r2SCAN predicts that the Ag-Cd-Ga compound AgCd<sub>2</sub>Ga (R3m, rhombohedral) (with the lattice vectors of AgZn<sub>2</sub>Ga) (remark: without LO-TO splitting) has a highest-frequency Γ mode without LO–TO splitting of 257 cm-1.

rev-vdW-DF2 predicts that the lutetium palladium silicide Lu<sub>2</sub>Pd<sub>2</sub>Si (Immm, orthorhombic) (remark: doubtful: it includes the strain energy of another functional's geometry) has an E<sub>form</sub> of -0.85 eV per atom.